HSE06 hybrid DFT predicts that the (100) B₂Te₅ surface (I4/m) (16.0 Å thick film) has an electron affinity (EA) of 4.27 eV.
DFT (PBEsol) gives the (001) face of galena (lead sulfide) (8.9 Å thick film) an electron affinity (EA) of 3.56 eV. As measured, PbS (Fm-3m) has an electron affinity of 4.6 eV (300 K).